Computed values

r2SCAN meta-GGA predicts that layered double perovskite La2CuSnO6 has a pressure coefficient of the band gap dE_g/dP of -9.8 meV/GPa, a computed change in band gap per unit volumetric strain of 1.45 eV, a computed change in the smallest direct energy gap per unit volumetric strain of 1.35 eV, a fractional change in magnetic moment per fractional change in volume of 0.36 and an inverse volume compressibility of 147 GPa.
r2SCAN+U gives RaNi2F6 in P-31m an E_f of -2.90 eV/atom.
r2SCAN+rVV10 gives Y2Bi in P4/nmm a mean imaginary part of the interband dielectric function from 800 to 2500 nm of 18.
r2SCAN meta-GGA predicts that VNi6Pd in P4/mmm has a mean imaginary part of the interband dielectric function from 800 to 2500 nm of 74.
r2SCAN meta-GGA predicts that Ti4Ru3Pt in Pmmm has an Im ε_inter at ħω = 0.5 eV of 65, an Im ε_inter at ħω = 0.75 eV of 36, an Im ε_inter at ħω = 1 eV of 26, an Im ε_inter at ħω = 1.25 eV of 22, an Im ε_inter at ħω = 1.5 eV of 23 and an Im ε_inter at ħω = 2 eV of 26.
r2SCAN meta-GGA predicts that RhPd3Cu2 in P4/mmm has a reflectance (λ = 450 nm) of 62 %, a reflectance (λ = 550 nm) of 67 %, a reflectance (λ = 633 nm) of 70 % and a reflectance (λ = 650 nm) of 70 %.
r2SCAN meta-GGA gives Ca2Zn4InGe3 in P-4m2 a plasma energy of 4.36 eV, an RMS Fermi velocity of 8.83 ×10⁵ m/s, a resistivity–mean free path product (ρλ) of 25.8 ×10⁻¹⁶ Ω m², a smallest intraband plasma frequency of 1.24 eV, a largest principal plasma frequency of 5.27 eV and a resistivity × MFP along the best axis of 18.0 ×10⁻¹⁶ Ω m².
r2SCAN meta-GGA predicts that AgAuF4 in Fddd has an occupation n_4d per Ag atom of 9.9, a DOS-weighted average of E − E_VBM over occupied Ag 4d states of -0.59 eV, an occupation n_5d per Au atom of 8.7, a DOS-weighted average of E − E_VBM over occupied Au 5d states of -3.55 eV, an occupation n_2p per F atom of 5.6 and a DOS-weighted average of E − E_VBM over occupied F 2p states of -4.06 eV.
r2SCAN meta-GGA predicts that Zr6Co2Ag in Immm has an Im ε_inter at ħω = 0.5 eV of 85, an Im ε_inter at ħω = 0.75 eV of 61, an Im ε_inter at ħω = 1 eV of 49, an Im ε_inter at ħω = 1.25 eV of 38, an Im ε_inter at ħω = 1.5 eV of 30 and an Im ε_inter at ħω = 2 eV of 20.
r2SCAN+rVV10 predicts that C10H5F5Fe in P21/m (remark: elastically unstable) has a theoretical density of 2.13 g/cm^3.
r2SCAN meta-GGA predicts that Zr2Pd2Zn3 in C2/m has a spectral extent of optical hyperbolicity of 0.00 eV and a mean imaginary part of the interband dielectric function from 800 to 2500 nm of 41.
r2SCAN meta-GGA predicts that Sc4Ru2PdIn in R-3m has a ρλ figure of merit along the worst transport axis of 21.5 ×10⁻¹⁶ Ω m².